Computed values

| Compound | Case | Theory | Remark | Axial hyperfine parameter b of ⁹¹Zr (defined by A∥ = a + 2b) [MHz] |
|---|---|---|---|---|
| monoclinic ZrO2 | W at the Zr position (W_Zr), charge +1, spin 1/2, about C1 symmetry, nucleus: Zr with 7 O at 2.04 to 2.27 Å, 3.33 Å from the atom with the most spin | DD-PBE0 on HSE06 geometries | hardly checked against measurements for such a metal; the isotropic part lacks core polarization | -0.58 |